{"compound": "ordered Mg₀.₅Zn₀.₅O", "space_group": "P3m1, #156", "system": "neutral O vacancy (next to 1 Mg and 3 Zn), vs. pure elements, 32 atoms/cell", "method": "r2SCAN", "E_f [eV]": 4.78}
{"compound": "InN₆Sc₅", "space_group": "C2/m, #12", "system": "neutral N vacancy (next to 1 In and 5 Sc), vs. pure elements, 24 atoms/cell", "method": "MACE-MPA-0 (machine-learned potential)", "E_f [eV]": 3.07}
{"compound": "Mg₅O₆Zn", "space_group": "C2/m, #12", "system": "neutral Mg vacancy (site 1 of 3), vs. pure elements, 24 atoms/cell", "method": "PBEsol", "E_f [eV]": 8.26}
{"compound": "InKSn", "space_group": "F4̄3m, #216", "system": "neutral Sn-on-In antisite, vs. pure elements, 24 atoms/cell", "method": "PBE", "E_f [eV]": 0.02}
{"compound": "CuIr", "space_group": "P6̄m2, #187", "system": "neutral Cu vacancy, 36-atom supercell, Ir-rich conditions", "method": "PBEsol", "E_f [eV]": 1.58}
{"compound": "Ga₂InSb₃", "space_group": "P3m1, #156", "system": "neutral Sb vacancy (next to 1 Ga and 3 In), vs. pure elements, 24 atoms/cell", "method": "PBE", "E_f [eV]": 1.87}
{"compound": "Al₆PdZn", "space_group": "Pmmm, #47", "system": "neutral Al vacancy (site 1 of 3), vs. pure elements, 32 atoms/cell", "method": "PBEsol", "E_f [eV]": 1.03}
{"compound": "ScInN2", "space_group": "P3m1", "system": "neutral In vacancy (site 2 of 3), 36-atom cell, from the pure elements", "method": "r2SCAN", "E_f [eV]": 5.52}
{"compound": "Al₄Bi₂PSb", "space_group": "P3m1, #156", "system": "neutral Sb vacancy, vs. pure elements, 32 atoms/cell", "method": "PBE+D3(BJ)", "remark": "doubtful: it includes the strain energy of another functional's geometry", "E_f [eV]": 2.85}
{"compound": "kyawthuite (BiO₄Sb)", "space_group": "C2/c, #15", "system": "neutral Sb-on-Bi antisite, vs. pure elements, 36 atoms/cell", "method": "SevenNet-l3i5 (machine-learned potential)", "E_f [eV]": -0.06}
{"compound": "Co₁₇Th₂", "space_group": "R3̄m, #166", "system": "neutral Co vacancy (site 4 of 4), 38-atom supercell, Co-rich conditions", "method": "r2SCAN", "remark": "doubtful: the cells may differ in a second way, such as a distortion that only some of them made, so their differences needn't come from the stated change", "E_f [eV]": 1.27}
{"compound": "ordered Al₁.₅Ga₀.₅O₃", "space_group": "R3, #146", "system": "neutral O vacancy (site 1 of 2), vs. pure elements, 40 atoms/cell", "method": "PBEsol", "E_f [eV]": 6.68}
{"compound": "AsGaInP", "space_group": "Pmm2, #25", "system": "neutral Ga vacancy (site 2 of 3), vs. pure elements, 24 atoms/cell", "method": "PBEsol", "E_f [eV]": 3.80}
{"compound": "Nb3Ag", "space_group": "P2/m", "system": "neutral Nb vacancy (site 1 of 2), 32-atom cell, Nb-rich", "method": "r2SCAN", "E_f [eV]": 2.22}
{"compound": "ZrSn3S8", "space_group": "R-3m", "system": "neutral Zr interstitial, 24-atom cell, from the pure elements", "method": "LDA", "remark": "doubtful: it includes the strain energy of another functional's geometry", "E_f [eV]": -5.00}
{"compound": "GeMoSi₃W", "space_group": "P4mm, #99", "system": "neutral Ge-on-Mo antisite, vs. pure elements, 24 atoms/cell", "method": "PBE", "E_f [eV]": 5.12}
{"compound": "MoN₂Nb", "space_group": "P6̄m2, #187", "system": "neutral Mo vacancy, vs. pure elements, 36 atoms/cell", "method": "PBEsol", "E_f [eV]": 0.05}
{"compound": "Ge₅Si", "space_group": "R3, #146", "system": "neutral Si-on-Ge antisite (site 5 of 6), 24-atom supercell, Ge-rich conditions", "method": "MACE-MPA-0 (machine-learned potential)", "E_f [eV]": 0.05}
{"compound": "ordered WS₀.₅Se₁.₅", "space_group": "P3̄m1, #164", "system": "neutral W-on-Se antisite (site 1 of 3), vs. pure elements, 36 atoms/cell", "method": "rev-vdW-DF2", "E_f [eV]": 5.78}
{"compound": "AlAs₃In₂", "space_group": "I4̄m2, #119", "system": "neutral As vacancy (next to 2 Al and 2 In), vs. pure elements, 30 atoms/cell", "method": "PET-OMat-S (machine-learned potential)", "E_f [eV]": 2.60}
{"compound": "CoSSb", "space_group": "P2₁3, #198", "system": "neutral S vacancy, vs. pure elements, 24 atoms/cell", "method": "r2SCAN", "E_f [eV]": 3.25}
{"compound": "C₂Ge₃Si₃Sn₂", "space_group": "Cm, #8", "system": "neutral Ge-on-Sn antisite (4-fold site), vs. pure elements, 30 atoms/cell", "method": "PET-OMAD-S (machine-learned potential)", "E_f [eV]": -0.56}
{"compound": "Ge7SeTe6", "space_group": "R3", "system": "neutral Ge vacancy (site 3 of 3), 28-atom cell, from the pure elements", "method": "PET-OMat-S (machine-learned potential)", "E_f [eV]": 0.35}
{"compound": "O₈PbSn₃", "space_group": "Cmmm, #65", "system": "neutral Sn vacancy (site 1 of 2), vs. pure elements, 24 atoms/cell", "method": "r2SCAN+D3(BJ)", "remark": "doubtful: it includes the strain energy of another functional's geometry", "E_f [eV]": 13.28}
{"compound": "O₈Ti₃V", "space_group": "C2/m, #12", "system": "neutral vanadium-on-Ti antisite (site 1 of 2), vs. pure elements, 36 atoms/cell", "method": "PBE", "remark": "doubtful: it includes the strain energy of another functional's geometry", "E_f [eV]": 1.90}
{"compound": "C₃Ge₂Si₄Sn", "space_group": "Cm, #8", "system": "neutral C-on-Ge antisite (3-fold site), vs. pure elements, 30 atoms/cell", "method": "r2SCAN+D3(BJ)", "remark": "doubtful: it includes the strain energy of another functional's geometry", "E_f [eV]": -1.55}
{"compound": "Al4HfZrC5", "space_group": "R3m", "system": "neutral Al vacancy (site 1 of 4), 33-atom cell, from the pure elements", "method": "PET-OMat-S (machine-learned potential)", "E_f [eV]": 5.18}
{"compound": "GaB2N2As", "space_group": "Cm", "system": "neutral N vacancy (4-fold site), 36-atom cell, from the pure elements", "method": "PET-OMat-S (machine-learned potential)", "E_f [eV]": 3.36}
{"compound": "ordered Sn₀.₁₂₅Si₀.₈₇₅", "space_group": "P4̄3m, #215", "system": "neutral Sn-on-Si antisite (next to 4 Si), 32-atom supercell, Si-rich conditions", "method": "MACE-MPA-0 (machine-learned potential)", "E_f [eV]": -0.30}
{"compound": "MgZn5Se6", "space_group": "Pmm2", "system": "neutral Zn vacancy (site 2 of 3), 24-atom cell, from the pure elements", "method": "r2SCAN", "E_f [eV]": 3.85}
{"compound": "W7Mo", "space_group": "P-4m2", "system": "neutral W-on-Mo antisite, 32-atom cell, Mo-rich", "method": "PBEsol", "E_f [eV]": -0.08}
{"compound": "AuIrSn₂Zr₂", "space_group": "R3m, #160", "system": "neutral Sn vacancy (10-fold site), vs. pure elements, 24 atoms/cell", "method": "PBEsol", "E_f [eV]": 4.55}